formula, symmetry, case, functional, remark, result
In2SSe2, Cc, -, r²SCAN, -, one-third of the trace of the high-frequency dielectric tensor 6.079; long-wavelength refractive index n∞ averaged over polarisation directions 2.466
HgZn3SeS3, Pmm2, -, GGA-PBEsol, doubtful, one-third of the trace of the high-frequency dielectric tensor 7.415; long-wavelength refractive index n∞ averaged over polarisation directions 2.723
Al₃As₂N, "Cmc2₁, #36", -, GGA-PBEsol, -, one-third of the trace of the high-frequency dielectric tensor 9.300; direction-averaged lattice contribution to the thermal conductivity at 300 K 27.21 W/m·K; average lattice thermal conductivity of the isotopically pure crystal at 300 K 27.21 W/m·K; long-wavelength refractive index n∞ averaged over polarisation directions 3.050
scheelite-type ScVO₄, "I4₁/a, #88", biaxially strained by -1% in the (110) plane, r2SCAN+D3(BJ)-ATM, -, one-third of the trace of the high-frequency dielectric tensor 5.569; long-wavelength refractive index n∞ averaged over polarisation directions 2.360